Crystal	System	Functional	Remark	Stable charge state at the Si VBM [e]	Stable charge state with the Fermi level at the conduction band minimum of Si [e]
Si dangling bond (backed by two Si and one O) near the interface of SiO2 on Si(001) under 1.5% biaxial compression	0.8 Å into the Si from interface 2	HSE06	one site in one model; shallow levels aren't counted	1	0.00
Si dangling bond back-bonded to two Si atoms and one O atom near the interface of a Si(001)/SiO2/La-doped HfO2 stack	0.5 Å into the Si from interface 1, the upper (001) face of Si against SiO2	HSE06	one site in one model; shallow levels aren't counted	1	-1